DFT results

At the HISS level, interstitial-type H defect near the boundary of non-crystalline La2O3 on non-crystalline HfO2 (5.2 Å inside a-HfO2 from interface 1, coordinated by 1 O (q = +1) or 3 Hf (q = -1)) (remark: one site in one model; one charge is only metastable; the H stays a proton, with its electrons on the stack's own atoms; the same calculation in HSE06 missed its lab check) shows a +1/0 CTL referenced to the VBM of amorphous La2O3 of 5.36 eV.